MS2 run on cubic boron monoarsenide, biaxial ε∥ = +0.8%, (111) plane finished: direction-averaged hole mass mh (harmonic mean) = 0.256 m_0, E_strain = 1.749 meV atom⁻¹, average of the two in-plane principal stresses (tension taken as positive) = 3.034 GPa
PBEsol run on LaScO₃ (lanthanum scandium oxide) [P-6m2, #187] finished: direction-averaged hole mass mh (harmonic mean) = 1.490 m_0, shear modulus (VRH average) = 37.38 GPa, Young's modulus E in the Hill approximation = 101.3 GPa, C11 = 157.1 GPa, C12 = 103.9 GPa